Calculated properties

Within PBEsol, a (101) slab of HfTiSi (about 10 Å thick (on the ordered crystal's own axes), with Zr for the outermost Ti) is found to have a mean distance to the nearest neighbour of 2.653 Å, a height between the outermost atoms of 8.965 Å and a distance from a replaced site to the nearest atom of the rest of the film of 2.690 Å.
The (1 1 0) face of Co2NiCu2 in I4mm (6.9 Å film) was studied in PBEsol, where its mean distance to the nearest neighbour equals 2.380 Å, its distance between the film's outermost nuclei equals 5.244 Å and its shortest distance between two atoms equals 2.303 Å.
The (0001) surface of YZr3 in P63/mmc (10.4 Å film) was studied in r²SCAN, where its mean distance to the nearest neighbour equals 3.073 Å, its distance between the film's outermost nuclei equals 8.549 Å and its shortest distance between two atoms equals 2.999 Å.
Within HSE06, the (110) surface of PdTl2Cl6 in Fm-3m (13.7 Å film) is found to have a mean distance to the nearest neighbour of 2.545 Å, a distance between the film's outermost nuclei of 13.66 Å and a shortest distance between two atoms of 2.298 Å.
A two-dimensional crystal of ScSb3Se4Te2 in Pm (2 layers) was studied in HSE06+D3, where its mean distance to the nearest neighbour equals 2.763 Å, its height between the outermost atoms equals 16.89 Å and its mean spacing of the layers equals 10.02 Å.
A two-dimensional crystal of Zr2VSe6 in R-3 (1 layer) was studied in r2SCAN+D3(BJ), where its mean distance to the nearest neighbour equals 2.579 Å, its height between the outermost atoms equals 3.117 Å and its lattice constant a equals 6.364 Å.
Within r²SCAN, the (11-20) face of Pd2NiSb6 in P-31m (13.2 Å film) is found to have a mean distance to the nearest neighbour of 2.574 Å, a distance between the film's outermost nuclei of 12.23 Å and a shortest distance between two atoms of 2.441 Å.
The (0 1 0) face of HfZr3N2 in Amm2 (7.6 Å film) was studied in r²SCAN, where its mean distance to the nearest neighbour equals 2.217 Å, its distance between the film's outermost nuclei equals 6.585 Å and its shortest distance between two atoms equals 2.181 Å.
Within r²SCAN, the (0 0 1) face of ZrFe4Si2 in P4_2/mnm (7.3 Å film) is found to have a mean distance to the nearest neighbour of 2.417 Å, a distance between the film's outermost nuclei of 5.917 Å and a shortest distance between two atoms of 2.335 Å.
Within HSE06, the (11-20) surface of Al2PSb in R3m (4.1 Å film) is found to have a mean distance to the nearest neighbour of 2.411 Å, a distance between the film's outermost nuclei of 2.992 Å and a shortest distance between two atoms of 2.286 Å.
Within r²SCAN, the (1 0 0) face of LaPt2ZnSi in P4/nmm (6.3 Å film) is found to have a mean distance to the nearest neighbour of 2.583 Å, a distance between the film's outermost nuclei of 4.519 Å and a shortest distance between two atoms of 2.361 Å.
The (1 0 0) face of La2AgSn2 in P4/mbm (15.2 Å film) was studied in r²SCAN, where its mean distance to the nearest neighbour equals 3.063 Å, its distance between the film's outermost nuclei equals 14.32 Å and its shortest distance between two atoms equals 2.870 Å.
The (1 0 0) face of ScMo5 in C2/m (14.3 Å film) was studied in r²SCAN, where its mean distance to the nearest neighbour equals 2.619 Å, its distance between the film's outermost nuclei equals 12.91 Å and its shortest distance between two atoms equals 2.256 Å.
Within rVV10, a two-dimensional crystal of TaSe2 in Cmce (1 layer) is found to have a mean distance to the nearest neighbour of 2.635 Å, a height between the outermost atoms of 3.383 Å and a lattice constant a of 3.498 Å.
The (110) surface of VNi in P4/mmm (10.6 Å film) was studied in r²SCAN, where its mean distance to the nearest neighbour equals 2.457 Å, its distance between the film's outermost nuclei equals 8.748 Å and its shortest distance between two atoms equals 2.425 Å.
A (100) slab of Cd3Zn2S5 (about 8 Å thick ({110} on the underlying cubic axes), with O for the outermost S) was studied in PBEsol, where its mean distance to the nearest neighbour equals 2.106 Å, its height between the outermost atoms equals 5.064 Å and its distance from a replaced site to the nearest atom of the rest of the film equals 1.922 Å.
The (1 0 1) face of EuCo2P2 in I4/mmm (10.6 Å film) was studied in PBEsol, where its mean distance to the nearest neighbour equals 2.289 Å, its distance between the film's outermost nuclei equals 9.645 Å and its shortest distance between two atoms equals 2.092 Å.
Within r²SCAN, the (10-11) face of MgRh2Bi4 in R-3m (11.6 Å film) is found to have a mean distance to the nearest neighbour of 2.765 Å, a distance between the film's outermost nuclei of 10.35 Å and a shortest distance between two atoms of 2.646 Å.
The (100) surface of FeAsSe in P21/c (10.7 Å film) was studied in r²SCAN, where its mean distance to the nearest neighbour equals 2.292 Å, its distance between the film's outermost nuclei equals 9.000 Å and its shortest distance between two atoms equals 2.231 Å.
The (11-20) surface of HgZnSSe in R3m (6.0 Å film) was studied in r²SCAN, where its mean distance to the nearest neighbour equals 2.388 Å, its distance between the film's outermost nuclei equals 4.753 Å and its shortest distance between two atoms equals 2.289 Å.
The (1 1 0) face of AgCl in P4_2/mnm (12.5 Å film) was studied in PBEsol, where its mean distance to the nearest neighbour equals 2.493 Å, its distance between the film's outermost nuclei equals 9.997 Å and its shortest distance between two atoms equals 2.424 Å.
Within r²SCAN, the (1 0 0) face of Mg5STe4 in I-4m2 (4.5 Å film) is found to have a mean distance to the nearest neighbour of 2.614 Å, a distance between the film's outermost nuclei of 3.841 Å and a shortest distance between two atoms of 2.385 Å.
The (1 1 0) face of SrCd2 in Imma (4.3 Å film) was studied in r²SCAN, where its mean distance to the nearest neighbour equals 3.054 Å, its distance between the film's outermost nuclei equals 3.163 Å and its shortest distance between two atoms equals 2.948 Å.
The (010) surface of SiC in Amm2 (9.4 Å film) was studied in r²SCAN, where its mean distance to the nearest neighbour equals 1.776 Å, its distance between the film's outermost nuclei equals 8.738 Å and its shortest distance between two atoms equals 1.532 Å.
Within r²SCAN, the (0 0 1) face of KCl3 in P-1 (7.6 Å film) is found to have a mean distance to the nearest neighbour of 2.475 Å, a distance between the film's outermost nuclei of 6.785 Å and a shortest distance between two atoms of 2.117 Å.
The (0 1 0) face of Y3Sc2AlN6 in C2/m (4.9 Å film) was studied in r²SCAN, where its mean distance to the nearest neighbour equals 2.188 Å, its distance between the film's outermost nuclei equals 3.304 Å and its shortest distance between two atoms equals 2.117 Å.
The (10-10) face of Cs2CaCdI6 in P-3m1 (7.1 Å film) was studied in HSE06, where its mean distance to the nearest neighbour equals 3.194 Å, its distance between the film's outermost nuclei equals 4.785 Å and its shortest distance between two atoms equals 2.952 Å.
The (1 0 0) face of NaMg2InSe4 in I-42m (9.4 Å film) was studied in HSE06, where its mean distance to the nearest neighbour equals 2.549 Å, its distance between the film's outermost nuclei equals 9.306 Å and its shortest distance between two atoms equals 2.436 Å.
Within PBEsol, a (001) film of Co2Ni (about 10 Å thick ({100} on the underlying cubic axes), with Fe for the outermost Co) is found to have a mean distance to the nearest neighbour of 2.429 Å, a height between the outermost atoms of 8.577 Å and a distance from a replaced site to the nearest atom of the rest of the film of 2.427 Å.
Within HSE06, the (1 0 0) face of ScSeS in P-1 (7.4 Å film) is found to have a mean distance to the nearest neighbour of 2.423 Å, a distance between the film's outermost nuclei of 6.194 Å and a shortest distance between two atoms of 2.384 Å.
Within r²SCAN, the (11-20) face of Ti4AlSnC2 in P-6m2 (6.2 Å film) is found to have a mean distance to the nearest neighbour of 2.220 Å, a distance between the film's outermost nuclei of 5.120 Å and a shortest distance between two atoms of 1.986 Å.
The (0 1 0) face of Sc2Pt4AlSi in Amm2 (7.1 Å film) was studied in r²SCAN, where its mean distance to the nearest neighbour equals 2.520 Å, its distance between the film's outermost nuclei equals 5.852 Å and its shortest distance between two atoms equals 2.383 Å.